Compound, System, Method, Remark, Result
reaction Mo((CH3)3CN)2(N(CH3)2)2* → Mo((CH3)3CN)2(N(CH3)2)* + N(CH3)2* on Mo(110) precovered with 24.0 B per nm², slab cell with a surface area of 1.75 nm², harmonic transition-state theory on optB88-vdW//rev-vdW-DF2, "the same calculation in rev-vdW-DF2 missed its lab check on clean surfaces' barriers; the search may have missed a lower arrangement of the layer; may be too fast, as any rise to the separated fragments isn't counted", log10 of the rate constant of the forward reaction in s⁻¹ at 200 °C 8.8; log10 of the rate constant of the forward reaction in s⁻¹ at 300 °C 9.6; log10 of the rate constant of the forward reaction in s⁻¹ at 400 °C 10.1; log10 of the reactive sticking coefficient at 300 °C 0.0
Ti(CH3)2* → Ti(CH3)* + CH3* on the Si-terminated C49-TiSi2(021) surface (a < c < b), -, harmonic transition-state theory on rev-vdW-DF2, this method missed its lab check on barriers; a bond is so stretched that an adsorbate may be little more than its pieces; the path may not begin at the reactant's pose; DFT didn't follow the whole path, log10 of the rate constant of the forward reaction in s⁻¹ at 200 °C 11.4; log10 of the rate constant of the forward reaction in s⁻¹ at 300 °C 11.7; log10 of the rate constant of the forward reaction in s⁻¹ at 400 °C 12.0
scission of surface-bound (CH3)2NNH2 into surface-bound N(CH3)2 and NH2 on Cu(111), -, harmonic transition-state theory on rev-vdW-DF2, this method missed its lab check on barriers, log10 of the rate constant of the forward reaction in s⁻¹ at 200 °C 5.5; log10 of the rate constant of the forward reaction in s⁻¹ at 300 °C 6.9; log10 of the rate constant of the forward reaction in s⁻¹ at 400 °C 8.0; log10 of the backward rate constant in site⁻¹ s⁻¹ at 300 °C and unit coverages 1.8; log10 of the reactive sticking coefficient at 300 °C -3.2
ring-opening reaction of cyclo[C(CHC)CCHCHCCH(O)]* to adsorbed CCHCHCC(CHC)CHO over Ru(10-15), -, harmonic transition-state theory on rev-vdW-DF2, this method missed its lab check on barriers, log10 of the rate constant of the forward reaction in s⁻¹ at 200 °C 2.6; log10 of the rate constant of the forward reaction in s⁻¹ at 300 °C 4.5; log10 of the rate constant of the forward reaction in s⁻¹ at 400 °C 5.9; log10(k_rev/s⁻¹) at 300 °C -2.9
Mo(NH2)Cl5* decomposition to Mo(NH2)Cl4* + Cl* over Mo/N-terminated β-Mo2N(001), -, harmonic transition-state theory on optB88-vdW//rev-vdW-DF2, the same calculation in rev-vdW-DF2 missed its lab check on barriers, log10 of the rate constant of the forward reaction in s⁻¹ at 200 °C 10.9; log10 of the rate constant of the forward reaction in s⁻¹ at 300 °C 11.3; log10 of the rate constant of the forward reaction in s⁻¹ at 400 °C 11.6; log10 of the backward rate constant in site⁻¹ s⁻¹ at 300 °C and unit coverages -14.1
CH3N(CH)CCH* → CH3NCCH* + CH* on Al/Co-terminated CoAl(110), -, harmonic transition-state theory on rev-vdW-DF2, this method missed its lab check on barriers, log10 of the rate constant of the forward reaction in s⁻¹ at 200 °C 7.5; log10 of the rate constant of the forward reaction in s⁻¹ at 300 °C 8.5; log10 of the rate constant of the forward reaction in s⁻¹ at 400 °C 9.2; log10 of the backward rate constant in site⁻¹ s⁻¹ at 300 °C and unit coverages 6.5
the reaction Ir(acac)(CO)2* → Ir(CH3C(O)CC(CH3)O)(CO)2* + H* on Ir(111) precovered with 6.2 CH3 per nm², "1.61 nm² cell, acac: acetylacetonate", harmonic transition-state theory on r²SCAN+rVV10//rev-vdW-DF2, "the same calculation in rev-vdW-DF2 missed its lab check on clean surfaces' barriers; the barrier may be too high, as the path starts above the reactants' lowest state; may be too fast, as any rise to the separated fragments isn't counted", "log10 of the rate constant of the forward reaction in s⁻¹ at 200 °C -5.1; log10 of the rate constant of the forward reaction in s⁻¹ at 300 °C -2.1; log10 of the rate constant of the forward reaction in s⁻¹ at 400 °C 0.0; log10(sr) at 300 °C, with sr the reactive sticking coefficient without blocking by the layer -1.6"
reaction Al(EtCp)I* → Al(EtCp)* + I* on Al/Ir-terminated IrAl(110), -, harmonic transition-state theory on RPBE//rev-vdW-DF2, "the barrier may be far too high, as the path may not begin at the reactant's lowest pose; no saddle, as the path falls straight to the products", log10 of the rate constant of the forward reaction in s⁻¹ at 200 °C 13.0; log10 of the rate constant of the forward reaction in s⁻¹ at 300 °C 13.1; log10 of the rate constant of the forward reaction in s⁻¹ at 400 °C 13.1; log10 of the backward rate constant in site⁻¹ s⁻¹ at 300 °C and unit coverages 5.2
CH3F* → CH3* + F* on Rh(211), -, harmonic transition-state theory on optB88-vdW//rev-vdW-DF2, the same calculation in rev-vdW-DF2 missed its lab check on barriers, log10 of the rate constant of the forward reaction in s⁻¹ at 200 °C 1.8; log10 of the rate constant of the forward reaction in s⁻¹ at 300 °C 3.4; log10 of the rate constant of the forward reaction in s⁻¹ at 400 °C 4.6; log10 of the backward rate constant in site⁻¹ s⁻¹ at 300 °C and unit coverages -5.7; log10 of the reactive sticking coefficient at 300 °C -7.7
the reaction Ti(N(CH3)2)2(NH2)* → Ti(HN(CH3)2)(N(CH3)2)(NH)* on N/Ti-terminated TiN(100), -, harmonic transition-state theory on optB88-vdW//rev-vdW-DF2, the same calculation in rev-vdW-DF2 missed its lab check on barriers, log10 of the rate constant of the forward reaction in s⁻¹ at 200 °C -1.7; log10 of the rate constant of the forward reaction in s⁻¹ at 300 °C 0.9; log10 of the rate constant of the forward reaction in s⁻¹ at 400 °C 2.7; log10(k_rev/s⁻¹) at 300 °C 7.4
Al(CH3)ClI* → Al(CH3)I* + Cl* on the Al-terminated θ-CuAl2(001) surface, -, harmonic transition-state theory on optB88-vdW//rev-vdW-DF2, the same calculation in rev-vdW-DF2 missed its lab check on barriers, log10 of the rate constant of the forward reaction in s⁻¹ at 200 °C 9.3; log10 of the rate constant of the forward reaction in s⁻¹ at 300 °C 10.0; log10 of the rate constant of the forward reaction in s⁻¹ at 400 °C 10.5; log10 of the backward rate constant in site⁻¹ s⁻¹ at 300 °C and unit coverages 10.1; log10 of the reactive sticking coefficient at 300 °C 0.0